DFT results

| Crystal | System | Functional | Remark | Result |
|---|---|---|---|---|
| monolayer HfS2 on a polar monolayer of CuGaP2Se6 | √3×√3 on 1×1 cells, rotated by 30°, the polar layer strained to fit, the polar layer's dipole away from HfS2, which lies on its side without the Cu | rev-vdW-DF2 | not checked against measurements | valence band discontinuity (E_v of HfS2 minus E_v of the polar layer) -0.704 eV; HfS2 VBM with respect to the vacuum level below the polar layer -6.123 eV; conduction band offset of HfS2 relative to the polar layer -0.381 eV; conduction band minimum of HfS2 relative to the vacuum level below the polar layer -4.938 eV |
| bilayer heterojunction with a HfSe2 top layer and a polar CuBiP2Se6 bottom layer | √3×√3 overlayer rotated by 30° on a 1×1 polar layer strained to match it, the polar layer's out-of-plane polarization pointing into HfSe2, which sits on the side holding the Cu | HSE06 on r2SCAN+rVV10 geometries | not checked against measurements | valence band discontinuity (E_v of HfSe2 minus E_v of the polar layer) -0.091 eV; HfSe2 VBM with respect to the vacuum level below the polar layer -6.342 eV; conduction band offset of HfSe2 relative to the polar layer -1.077 eV; conduction band minimum of HfSe2 relative to the vacuum level below the polar layer -5.060 eV |
| bilayer heterojunction with a HfS2 top layer and a polar CuBiP2S6 bottom layer | HfS2 on the polar layer's Cu-free face, √3×√3 on 1×1 cells twisted by 30°, polar layer strained to fit with its dipole pointing away from the interface | r2SCAN+rVV10 | not checked against measurements | valence band discontinuity (E_v of HfS2 minus E_v of the polar layer) -0.335 eV; HfS2 VBM with respect to the vacuum level below the polar layer -6.409 eV; conduction band offset of HfS2 relative to the polar layer -1.044 eV; conduction band minimum of HfS2 relative to the vacuum level below the polar layer -4.786 eV |